Simulation summary

At the r2SCAN meta-GGA level, orthorhombic Sc$_2$AlB$_6$ (space group Pbam) shows an ε″ (interband, 3 eV) of 12 and an ε″ (interband, 5 eV) of 8.2. According to r2SCAN meta-GGA, Ta2NbAu (space group P4/mmm) has a lightness in the CIE L*a*b* color space of 79, a colour parameter a* of 4, a colour coordinate b* of 1 and a CIE 1976 a,b chroma of 4.